NH<sub>3</sub> on Al-terminated Ni<sub>2</sub>Al<sub>3</sub>(10-11) | optB88-vdW//rev-vdW-DF2 (remark: the same calculation in rev-vdW-DF2 missed its lab check on binding energies) | adsorption Gibbs free energy ΔG<sub>ads</sub>(T, p) at T = 200 °C and p = 10 Pa, harmonic approximation: 0.00 eV | adsorption Gibbs free energy ΔG<sub>ads</sub>(T, p) at T = 300 °C and p = 10 Pa, harmonic approximation: 0.21 eV | adsorption Gibbs free energy ΔG<sub>ads</sub>(T, p) at T = 400 °C and p = 10 Pa, harmonic approximation: 0.43 eV